{"formula": "CaZn2As2", "sg": "P-3m1", "xc": "DFT-PBEsol", "softest optical mode frequency at q = 0 (negative if unstable) [cm-1]": 60.96, "mean phonon thermal conductivity κ_ph at a temperature of 300 K [W m-1 K-1]": 4.514, "κ_ph(300 K) perpendicular to the c axis [W m-1 K-1]": 5.357, "κ_L along the c axis at room temperature [W m-1 K-1]": 2.830, "mean phonon thermal conductivity κ_ph at room temperature, excluding phonon-isotope scattering [W m-1 K-1]": 4.559}
{"formula": "PtAl4", "sg": "I4/mmm", "xc": "DFT-r2SCAN", "softest optical mode frequency at q = 0 (negative if unstable) [cm-1]": 79.53}
{"formula": "ordered Mg0.5Zn0.5O", "sg": "R-3m", "xc": "DFT-PBEsol", "softest optical mode frequency at q = 0 (negative if unstable) [cm-1]": 165.1, "κ_ph(300 K) perpendicular to the c axis [W m-1 K-1]": 11.42}
{"formula": "C2 N1 Ta1 Zr2", "sg": "P-3m1", "xc": "SevenNet-l3i5 (machine-learned potential)", "softest optical mode frequency at q = 0 (negative if unstable) [cm-1]": 95.63}